Simulation summary

ωB97M-V//PBE0-D3(BJ) run on the gas-phase reaction Al(C2H5)2(MeCp) → Al(C2H5)2 + MeCp (remark: not checked against measurements) finished: reaction enthalpy at 298 K = 342.9 kJ mol⁻¹
ωB97M(2)//PBE0-D3(BJ) run on gas-phase reaction SiCl3OCH(CH2N(CH3)2)(CH3) → CH3N(CH3)CH2C(CH3)O + SiHCl3 (remark: not checked against measurements) finished: reaction enthalpy at 298 K = 177.1 kJ mol⁻¹
ωB97M-V//ωB97X-D3(BJ) run on reaction of PtCl₂(CO)₂ with HI to form PtClI(CO)₂ and HCl in the gas phase (remark: this method missed its lab check on transition metals' reaction enthalpies) finished: enthalpy of reaction at 298 K = -37.0 kJ mol⁻¹, reaction Gibbs free energy (T = 100 °C, p = 1 bar) = -37.9 kJ mol⁻¹, reaction Gibbs free energy (T = 200 °C, p = 1 bar) = -37.9 kJ mol⁻¹, reaction Gibbs free energy (T = 300 °C, p = 1 bar) = -37.9 kJ mol⁻¹, reaction Gibbs free energy (T = 400 °C, p = 1 bar) = -37.9 kJ mol⁻¹
PW6B95-D3(BJ)//ωB97X-D3(BJ) run on the gas-phase oxidative addition Ru(chd)(CO)2 + SiH2Cl2 → Ru(SiH2Cl)(chd)Cl(CO)2, chd: 1,3-cyclohexadiene (remark: the same calculation in ωB97M-V missed its lab check on transition metals' reaction enthalpies) finished: enthalpy of reaction at 298 K = -55.9 kJ mol⁻¹